Simulation summary

silver metagermanate (space group #19) by r2SCAN meta-GGA -> c-axis electron effective mass 0.36 mₑ, me* along a 0.52 mₑ, electron mass parallel to the b-axis 0.81 mₑ
C26H6F4N4S4 (space group P-1) by r2SCAN+rVV10 -> me* along a 0.59 mₑ, effective mass mn* for electrons 14° away from [011] 12 mₑ
IrPS (space group Pca21) by r2SCAN meta-GGA -> c-axis electron effective mass 0.56 mₑ, me* along a 0.64 mₑ, electron mass parallel to the b-axis 0.69 mₑ
C28H34N4 (space group #2) by r2SCAN+rVV10 -> effective mass mn* for electrons 16° away from [01−1] 4.1 mₑ, electron m* at 9° relative to the a axis 5.5 mₑ, effective mass mn* for electrons 9° away from [011] 23 mₑ
K3 Mn1 O8 Tl3 (space group #166) by r2SCAN meta-GGA -> in-plane (ab) electron effective mass 0.37 mₑ, c-axis electron effective mass 0.74 mₑ
Cs3 La2 Pu1 Te6 (space group #12) by r2SCAN+rVV10 -> electron mass parallel to the b-axis 9.9 mₑ, electron m* at 6° relative to the a axis 36 mₑ
BaCuScTe2Se (space group Cmcm) by r2SCAN+rVV10 -> me* along a 0.30 mₑ, electron mass parallel to the b-axis 0.78 mₑ, c-axis electron effective mass 0.94 mₑ
Ba1 F4 Pd1 (space group #140) by r2SCAN meta-GGA -> in-plane (ab) electron effective mass 2.9 mₑ, c-axis electron effective mass 1.4 mₑ
Cd1 O2 Zn1 (space group #36) by r2SCAN meta-GGA -> electron mass parallel to the b-axis 0.10 mₑ, me* along a 0.12 mₑ, c-axis electron effective mass 0.15 mₑ
Cr1 O3 Ti1 (space group #1) by r2SCAN+U -> effective mass mn* for electrons 10° away from [1−11] 2.4 mₑ, effective mass mn* for electrons 11° away from [1−1−1] 5.1 mₑ, effective mass mn* for electrons 12° away from [11−1] 18 mₑ
Cl6 Er1 K1 Rb2 (space group #14) by r2SCAN+rVV10 -> electron mass parallel to the b-axis 2.4 mₑ, conduction-band effective mass at 16° from the c axis 3.1 mₑ, me* (16° from a*) 6.5 mₑ
Ba(NO2)2·H2O (space group #170) by r2SCAN meta-GGA -> in-plane (ab) electron effective mass 4.2 mₑ, c-axis electron effective mass 8.7 mₑ
H6 N4 O4 Pd1 (space group #2) by r2SCAN+rVV10 -> electron m* at 10° relative to the a axis 1.1 mₑ, electron effective mass along a direction 6° from the reciprocal axis c* 2.2 mₑ, electron effective mass m* along a direction tilted 9° from the reciprocal axis b* 4.6 mₑ
Al1 Ga2 In1 O6 (space group #15) by r2SCAN meta-GGA -> electron mass parallel to the b-axis 0.28 mₑ, conduction-band effective mass at 21° from the c axis 0.30 mₑ, me* (21° from a*) 0.31 mₑ
Ag1 Au1 Br4 (space group #15) by r2SCAN+rVV10 -> electron m* at 10° relative to the a axis 0.45 mₑ, electron effective mass along a direction 10° from the reciprocal axis c* 0.83 mₑ, electron mass parallel to the b-axis 3.3 mₑ
YAuOTe (space group Cmme) by r2SCAN meta-GGA -> me* along a 0.36 mₑ, c-axis electron effective mass 0.68 mₑ, electron mass parallel to the b-axis 1.6 mₑ
Tl2SnF4 (space group P21/m) by r2SCAN meta-GGA -> electron mass parallel to the b-axis 0.40 mₑ, me* (9° from a*) 1.7 mₑ, conduction-band effective mass at 9° from the c axis 3.6 mₑ
huntite-type PrGa3(BO3)4 by r2SCAN meta-GGA -> in-plane (ab) electron effective mass 0.58 mₑ, c-axis electron effective mass 0.82 mₑ
Ag1 Cl1 F2 (space group #2) by r2SCAN+rVV10 -> effective mass mn* for electrons 6° away from [110] 1.5 mₑ, effective mass mn* for electrons 10° away from [011] 11 mₑ
Ga1 In3 O6 (space group #148) by r2SCAN meta-GGA -> in-plane (ab) electron effective mass 0.21 mₑ, c-axis electron effective mass 0.23 mₑ
Pa1 S6 Tl2 U2 (space group #12) by r2SCAN+rVV10 -> me* along a 1.5 mₑ, electron mass parallel to the b-axis 1.6 mₑ
Br6 Rb1 Tl5 (space group #12) by r2SCAN+rVV10 -> conduction-band effective mass at 15° from the c axis 0.39 mₑ, electron mass parallel to the b-axis 0.43 mₑ, me* (15° from a*) 0.47 mₑ
As1 Ca2 Fe1 O6 (space group #99) by r2SCAN+U -> in-plane (ab) electron effective mass 6.2 mₑ, c-axis electron effective mass 7.3 mₑ
Cr1 Li2 S6 Ti2 (space group #12) by r2SCAN meta-GGA -> electron m* at 2° relative to the a axis 0.74 mₑ, electron mass parallel to the b-axis 2.6 mₑ, electron effective mass along a direction 2° from the reciprocal axis c* 5.2 mₑ